Hg3SSeTe2Zn in Cm by Stillinger-Weber (force field) => atomic volume 28.5 A^3/atom
Ba2CuGe6Ir in Amm2 by DFT (PBEsol) => density of states within about 0.2 eV of the Fermi energy 0.400 states/eV per atom, shear modulus (VRH average) 42.71 GPa, E_VRH 108.2 GPa, VRH Poisson's ratio 0.267, polycrystalline longitudinal sound velocity 4.163 km/s, shear sound speed (polycrystalline) 2.348 km/s
Hf2PtS4Se2 in C2/m by AK13 (remark: doubtful) => conduction-band effective mass 0.52 m_e
CaGeTe2 in R-3m by TASK => conduction-band effective mass 0.27 m_e
Ti2NbIn in P4/mmm by DFT (PBEsol) => B0 121 GPa
ZnCd3Se2Te2 in Cmm2 by PET-OMat-S (machine-learned potential) (remark: without LO-TO splitting) => highest phonon wavenumber at q = 0 (without LO–TO splitting) 169 cm^-1
La2O6SnSr in R-3 by DFT (PBEsol) => atomic volume 15.5 A^3/atom
NbPd2 in Cmcm, in the unit cell of NbNi2 by DFT (r2SCAN) => electron-phonon coupling constant λ 0.452, electron mean free path (EMFP) at room temperature 5.857 nm